| formula | space group | theory | r2SCAN-calculated average m$_{h}$* [m_e] | conduction-band density of states effective mass [m_e] | minimum directional electron effective mass [m_e] | electron effective mass in the heaviest direction [m_e] | CB to CB+1 separation ΔE at the CBM k-point [eV] | m*$_{DOS}$,h [m_e] |
|---|---|---|---|---|---|---|---|---|
| AlCsTe$_{2}$ | I-42d | a calculation of effective masses (r2SCAN on HSE06's structure, without spin-orbit coupling) | 1.73 | 1.38 | 0.69 | 0.75 | 0.29 | 2.16 |